First-principles data

crystal  symmetry  theory  net magnetic moment [μB/atom]
PbC<sub>4</sub>O<sub>4</sub>  C2/m, monoclinic  r2SCAN  0.00
InNaS<sub>2</sub>  Pna2<sub>1</sub>, orthorhombic  r2SCAN  0.00
BeIrZr  Pnma, orthorhombic  r2SCAN  0.00
SrPb2Cl6  P-62m  vdW-DF-cx  0.00
PdP<sub>4</sub>S<sub>5</sub>  Cm, monoclinic  r2SCAN+rVV10  0.00
RhZr<sub>2</sub>  Fddd, orthorhombic  r2SCAN  0.00
Bi<sub>6</sub>Li<sub>5</sub>  Immm, orthorhombic  r2SCAN+rVV10  0.00
SrGe<sub>2</sub>P<sub>2</sub>  P4<sub>2</sub>mc, tetragonal  r2SCAN  0.00